Simulation summary

* aluminum nitride, pair made of a Sc-on-Al substitution and the Al vacancy (Sc_Al–V_Al), charge -2, spin 1/2, about C1 symmetry, nucleus: N with 4 Al at 1.88 to 1.90 Å, 2.89 Å from the atom with the most spin: PBEsol on HSE06 geometries isotropic ¹⁴N hyperfine coupling a 2.66 MHz, axial ¹⁴N hyperfine coupling b (A∥ = a + 2b) 1.90 MHz, quadrupole coupling eQVzz/h of ¹⁴N 0.03 MHz, net spin on the atom (in its Voronoi cell) 0.035 electrons